Simulation summary

IrPbBaGe$_2$ [I4mm, tetragonal]
functional: HSE06
calculated band gap: 0.00 eV

Ca2TiSnPN3 [Pm]
functional: HSE06
calculated band gap: 0.85 eV

CuAuK$_2$Se$_2$ [C2/m, monoclinic], -1.5% biaxial strain in the (010) plane
functional: PBEsol+D3
calculated minimum direct band gap: 1.510 eV

C2H3As [Cmc21]
functional: HSE06+D3
mean atomic volume: 15.2 Å³/atom